- Sn$_{5}$ZnO$_{6}$ (P4mm): PBE+D3(BJ) formation energy -1.29 eV atom⁻¹
- SnGe$_{4}$O$_{5}$ (I4/mmm): GGA-PBE formation energy -0.89 eV atom⁻¹
- GaScGeO (R$\bar{3}$m): MACE-MPA-0 (machine-learned potential) (remark: doubtful: it relaxed to a cell whose proportions differ from the given one's by over 8%) formation energy -1.33 eV atom⁻¹
- AlInO$_{3}$ (Imma): vdW-DF formation energy -2.34 eV atom⁻¹
- ScBN$_{2}$ (Cm): LDA (remark: doubtful: it includes the strain energy of another functional's geometry) formation energy -1.11 eV atom⁻¹
- Ag3Zn3Ga2 (P-6m2): MACE-MPA-0 (machine-learned potential) formation energy -0.02 eV atom⁻¹
- MgPbS$_{2}$ (P3m1): r²SCAN formation energy -1.01 eV atom⁻¹
- Mo$_{2}$HfN$_{3}$ (P$\bar{6}$m2): GGA-PBEsol formation energy -0.89 eV atom⁻¹
- spinel CdY$_{2}$Se$_{4}$: GGA-PBE (remark: doubtful: it includes the strain energy of another functional's geometry) formation energy -1.54 eV atom⁻¹
- MoSnSe$_{3}$Te (P3m1): MACE-MPA-0 (machine-learned potential) (remark: doubtful: it includes the strain energy of another functional's geometry) formation energy -0.26 eV atom⁻¹
- Pb$_{2}$Mg$_{2}$SeTe$_{3}$ (Fmm2): GGA-PBEsol formation energy -0.50 eV atom⁻¹
- ZrTiNi2 (Pm): r²SCAN (remark: doubtful: it includes the strain energy of another functional's geometry) formation energy -0.39 eV atom⁻¹